Calculated properties

Within DFT (PBEsol), the (001) face of Hf$_{2}$Ag (I4/mmm) (5.9 Å film) is found to have a mean nearest-neighbour distance of 2.920 angstrom, a film thickness t from the outermost nuclear positions of 3.721 angstrom and a minimum interatomic distance of 2.920 angstrom. Within r2SCAN+D3(BJ), $\mathrm{V_{Se}}^{0}$ (site 5 of 6) in Sc$_{2}$Sb$_{4}$Se$_{6}$Te$_{3}$ (P1) (30-atom cell) is found to have a mean outward relaxation of the nearest neighbours around the defect of -0.103 angstrom and a maximum displacement of a host atom from its unrelaxed position of 0.964 angstrom. The (11$\bar{2}$0) face of CrPtTe$_{2}$ (P$\bar{3}$m1) (8.3 Å film) was studied in DFT (PBEsol), where its maximum local spin moment equals 3.031 Bohr magnetons. The (11-20) surface of PtPdNi2Si2 (P3m1) (3.9 Å film) was studied in DFT (PBEsol) (remark: doubtful: it includes the strain energy of another functional's geometry), where its surface energy equals 1.80 J/m². Within DFT (PBE), the (11$\bar{2}$0) face of LuF$_{3}$ (P$\bar{3}$m1) (7.7 Å film) is found to have a surface energy of 0.40 J/m². Within HSEsol, the (001) face of cubic SnTe (19.2 Å film) (remark: doubtful: the step to a band edge, which was taken from another method's bands, may not hold here) is found to have a calculated band gap of 0.75 eV. Experimentally, bulk SnTe (NaCl type, Fm-3m) has a band gap of 0.18 eV (at L). Within DFT (r2SCAN), $\mathrm{V_{S}}^{0}$ (site 1 of 6) in MgZn$_{5}$S$_{6}$ (Cm) (36-atom cell, from the pure elements) is found to have an E$_{f}$ of 4.23 eV. Cu substituting for Mg in MgCdSSe (P3m1) (1 in 9) was studied in DFT (r2SCAN), where its total magnetization of the cell equals 1 Bohr magnetons and its maximum local spin moment equals 0.371 Bohr magnetons.